When LaGeBO5 (lanthanum borogermanate) (No. 144) is calculated with r2SCAN meta-GGA (remark: without LO-TO splitting), the ω_max(Γ) is 1101 1/cm.
When AlTiTaO6 (P42nm) is calculated with r2SCAN meta-GGA (remark: has imaginary modes; without LO-TO splitting), the ω_max(Γ) is 862 1/cm.
When ordered Mg0.75Zn0.25O (No. 47) is calculated with r2SCAN meta-GGA (remark: without LO-TO splitting), the ω_max(Γ) is 585 1/cm.
When C4H4CoN2O6V2 (No. 15) is calculated with r2SCAN+rVV10 (remark: without LO-TO splitting), the ω_max(Γ) is 3213 1/cm.
We ran r2SCAN meta-GGA on Cu16Mg6Si7 (No. 225) (remark: without LO-TO splitting) and found that its ω_max(Γ) is 410 1/cm.
When TlSc3B (No. 221) is calculated with r2SCAN meta-GGA (remark: without LO-TO splitting), the ω_max(Γ) is 464 1/cm.
When CuZnNiF6 (P42nm) is calculated with r2SCAN+U (remark: without LO-TO splitting), the ω_max(Γ) is 536 1/cm.
We ran r2SCAN meta-GGA on Ir2Ba5O9 (No. 150) (remark: without LO-TO splitting) and found that its ω_max(Γ) is 629 1/cm.
When Cu3PSe3S (No. 8) is calculated with r2SCAN meta-GGA (remark: without LO-TO splitting), the ω_max(Γ) is 407 1/cm.
We ran r2SCAN+rVV10 on Sb10Se3 (No. 166) (remark: without LO-TO splitting) and found that its ω_max(Γ) is 183 1/cm.
When Ti5GaSb2 (I4/mcm) is calculated with r2SCAN meta-GGA (remark: without LO-TO splitting), the ω_max(Γ) is 339 1/cm.
When BaSrF4 (I41/amd) is calculated with r2SCAN meta-GGA (remark: without LO-TO splitting), the ω_max(Γ) is 335 1/cm.